Calculated properties

r²SCAN predicts that Zn<sub>2</sub>NiSc<sub>3</sub> (space group P4/mmm, #123) has a phonon-limited resistivity at 300 K of 27.0 μΩ cm.
HSE06 predicts that Al<sub>2</sub>CaSr<sub>2</sub>P<sub>4</sub> (space group C2/m, #12) has an electronic permittivity of 7.64, a refractive index of 2.76, a birefringence of 0.170, a reflectance below the gap of 0.220 and an electronic polarisability of 34.6 Å³ per formula unit.